Computed values

r2SCAN+U+rVV10 predicts that Br12Cu5Mn (C2/m, no. 12) has a magnetic moment of 0.0 μB per atom. DFT-r2SCAN gives As3GaO9 (Cc, no. 9) a mean Bader basin volume (Ga) of 6.9 Å³, a mean Bader basin volume (As) of 8.0 Å³ and a mean Bader basin volume (O) of 15.7 Å³.